Calculated properties

Crystal & Symmetry & Case & Functional & Substitution energy [eV] \\
\hline
Ta8Ge5 & R-3m & Si substituting for Ge (12-fold site), 1 in 10 & PBEsol & -0.42 \\